cadmium tin oxide (Cd2Sn3O8) [C2/m] / r2SCAN / mean distance from the Cd site to its 6 nearest neighbours 2.381 Å
SnCdSSe [P2/m] / r2SCAN / mean distance from the Cd site to its 6 nearest neighbours 2.822 Å
barium strontium cadmium telluride (BaSr2CdTe4) [P2/m] / PBEsol / mean distance from the Cd site to its 6 nearest neighbours 3.179 Å
CdTa2O6 [C2/m] / HSE06 / mean distance from the Cd site to its 6 nearest neighbours 2.356 Å